formula	symmetry	system	theory	remark	result
Sr₆Sn₂ON	Fm3̄m, cubic	119Sn Mössbauer spectrum	r2SCAN+rVV10	-	Sn IS vs. CaSnO₃ or SnO₂ 1.83 mm/s; electric quadrupole splitting at the tin nucleus 0.00 mm/s
BaSr₇MnTi₇O₂₄	R3m, rhombohedral	-	r2SCAN+U	-	E above hull 9 meV/atom; density ρ 5.30 g cm⁻³
La₄Mg	I4/m, tetragonal	-	r²SCAN	-	Im ε_inter at ħω = 3 eV 8.2; Im ε_inter at ħω = 5 eV 2.9
ScAu₈Al₂	C2/m, monoclinic	-	r²SCAN	-	atomic volume 17.1 Å3/atom
CaSc₂Zn₉	R3̄m, rhombohedral	-	r²SCAN	-	σ_abs/V for a small spherical nanoparticle in water at λ = 400–700 nm 20 μm²/μm³; σ_abs/V for a small spherical nanoparticle in water at λ = 700–1350 nm 4.7 μm²/μm³
Sc3IrGa3	C2/m	-	r²SCAN	-	mean Bader basin volume V_Bader of Sc 12.1 Å³; mean Bader basin volume V_Bader of Ir 26.6 Å³; mean Bader basin volume V_Bader of Ga 23.0 Å³
SmCuCd	P-62m	-	r²SCAN	metallic, and in good metals electrons carry most of the heat	Wiedemann–Franz estimate of κ_e at T = 300 K 19 W/(m·K); bulk-to-shear modulus ratio 2.70; longitudinal sound velocity 3.63 km/s; shear-wave speed c_s 1.81 km/s; average acoustic velocity 2.03 km/s; θ_Debye 217 K; minimum lattice thermal conductivity κ_min 0.52 W/(m·K)
Na₂TlGaF₆	R3, rhombohedral	-	HSE06	-	theoretical E_g 5.79 eV